Computed values

| compound | case | functional | remark | energy change on dissociation at 0 K [eV] |
|---|---|---|---|---|
| SiH3⁻ + CF3 dissociation channel of gas-phase SiH3(CF3)⁻ | - | ωB97M-V//ωB97X-D3(BJ) | not checked against measurements; the ion is at best metastable | 1.78 |
| the gas-phase dissociation La(SH)2⁺ → La(SH) + SH⁺ | - | ωB97M-V//ωB97X-D3(BJ) | not checked against measurements; spin-contaminated | 8.56 |
| gas-phase dissociation of the weakly bound complex CH2FCF2⁻ into C2HF3 and H⁻ | parent molecule: 1,1,2-trifluoroethyl radical | ωB97M-V//ωB97X-D3(BJ) | not checked against measurements | 3.24 |
| gas-phase dissociation SnCl2(OiPr)⁻ → SnCl(OiPr) + Cl⁻ | - | ωB97M-V//ωB97X-D3(BJ) | not checked against measurements | 2.08 |
| unimolecular decomposition C2HF3⁻ → H + C2F3⁻ in vacuum | parent molecule: trifluoroethylene | ωB97M-V//ωB97X-D3(BJ) | not checked against measurements; the ion is at best metastable | 2.02 |
| the gas-phase dissociation GaCl2(NMe2)⁻ → GaCl(NMe2)⁻ + Cl | - | ωB97M-V//ωB97X-D3(BJ) | not checked against measurements | 3.14 |
| gas-phase dissociation AlMe2(NHMe)⁻ → AlMe2 + NHMe⁻ | - | ωB97M-V//ωB97X-D3(BJ) | not checked against measurements; the ion is at best metastable | 3.64 |
| WClBr3⁺ + Br dissociation pathway of isolated WClBr4⁺ | - | ωB97M-V//ωB97X-D3(BJ) | not checked against measurements; far from the other functionals | 1.31 |
| the gas-phase dissociation TiH2F2⁺ (rearranged) → TiHF2 + H⁺ | - | ωB97M-V//ωB97X-D3(BJ) | not checked against measurements | 7.72 |
| loss of CF3⁺ from gaseous Al(CF3)Cl2⁺ to leave neutral AlCl2 | - | ωB97M-V//ωB97X-D3(BJ) | not checked against measurements | 1.74 |
| SiO⁺ + I dissociation pathway of isolated SiOI⁺ | - | ωB97M-V//ωB97X-D3(BJ) | not checked against measurements | 3.14 |
| GeHI2 + I⁺ dissociation channel of the isolated, rearranged GeHI3⁺ ion | - | ωB97M-V//ωB97X-D3(BJ) | not checked against measurements | 3.57 |